Computed values

formula & space group & case & theory & remark & result \\
\hline
ZrPtSe$_{2}$Te$_{2}$ & P$\bar{3}$m1 & substitutional Cr impurity at the Pt site, site fraction 1/4 & PBEsol & - & mean density of states in a window of roughly ±0.4 eV centred on E$_{F}$ 0.341 states/eV per atom; spin polarization near the Fermi level 8.46 %; net magnetic moment of the simulation cell (spin only) 2.687 μB; highest spin magnetic moment among all atomic sites 3.331 μB \\
La$_{6}$RhZn$_{2}$ & P$\bar{6}$2m & - & vdW-DF2 & - & mean density of states in a window of roughly ±0.4 eV centred on E$_{F}$ 1.313 states/eV per atom \\
Ba$_{2}$GeSe$_{4}$ & P2$_{1}$/m & substitutional P impurity at the Se site (site 2 of 3), site fraction 1/16 & PBEsol & - & substitutional energy 2.23 eV \\
Ti$_{3}$RuZn$_{2}$ & - & (101)-oriented film, around 9 Å thick, {310} surface in the parent cubic setting, substitutional Zr on the outermost Ti sites & r2SCAN & doubtful & highest spin magnetic moment among all atomic sites 1.198 μB \\
tetragonal Pt$_{3}$Al & P4/mbm & substitutional Sc impurity at the Al site, site fraction 1/8 & HSE06 & - & substitutional energy -1.09 eV \\
PtAgBi$_{2}$ & P$\bar{3}$m1 & - & PBEsol & - & atomic volume 23.8 A^3/atom \\
W$_{2}$Mo$_{13}$ & P$\bar{1}$ & (010) slab, film 12.8 angstroms in thickness & r2SCAN & doubtful: a label or description may not fit the structure that was computed & WF 4.10 eV \\
Nb$_{6}$WPd & I4/mmm & substitutional Zr impurity at the Nb site (next to 12 Nb, 1 Pd and 1 W), site fraction 1/24 & r2SCAN & - & mean density of states in a window of roughly ±0.4 eV centred on E$_{F}$ 0.813 states/eV per atom \\
SrGe$_{2}$I$_{6}$ & C2/m & two-dimensional crystal, number of layers: 1 & LDA & - & calculated band gap E$_{g}$ 2.32 eV \\
Ba$_{3}$Cu$_{2}$Si$_{4}$ & C2/m & neutral Si on the Cu site, 27 atoms per supercell, pure elements as reference & MS1 & doubtful: it includes the strain energy of another functional's geometry & formation energy -0.58 eV \\
MgY$_{2}$ScC & P4/mmm & neutral Mg vacancy, 40 atoms per supercell, pure elements as reference & r2SCAN+SOC & doubtful: it includes the strain energy of another functional's geometry & formation energy 1.49 eV \\
Hf$_{2}$ZnN & R$\bar{3}$m & - & PBEsol & - & bulk modulus 153 GPa \\